DFT results

[HSE06 (partly with r²SCAN force constants) + T-matrix and Boltzmann transport] β-Si3N4 (P63/m), Sn on Si's site, charge -2, Sn relaxed off the site, like an interstitial beside a vacancy, no free-carrier scattering, 1e20 defects/cm³, averaged over directions (remark: the same calculation in r2SCAN missed its lab check on dopants that give free carriers; the defect's scattering is probably a little low; this method makes the pure crystal's conductivity far too high): excess thermal resistivity at 300 K = 11 m K/kW